We ran GFN1-xTB (tight binding) on AlB3N4 [Imm2] (at 6 GPa) (remark: doubtful) and found that its harmonic mean of the directional hole effective masses is 1.327 m_e.

When FeNiB2 [Pmc21] (uniaxial strain ∥ [010]: +0.8%) is calculated with DFT-LDA, the calculated Eg is 0.00 eV.